periclase (MgO), Pd substituting for Mg, charge -1, spin 1/2, about D4h symmetry, nucleus: Mg with 6 O at 1.99 to 2.12 Å, 4.23 Å from the atom with the most spin, mean of 4 alike | DFT-HSE06 (remark: the isotropic part lacks core polarization) | isotropic part of the ²⁵Mg hyperfine tensor -3.03 MHz | ²⁵Mg axial hyperfine parameter b (A∥ = a + 2b) -0.30 MHz